First-principles data

Calculations on Gd₂CoAl₄Ge₂ (space group #139) with PET-OMat-S (machine-learned potential) yield a ΔH_f of -0.65 eV/atom.

Calculations on a (1 1 0) slab of molybdenum phosphide (MoP) (space group #109) (thickness t = 4.5 Å) with BEEF-vdW yield a N(E) within ~0.2 eV of E_F of 0.985 states/eV per atom.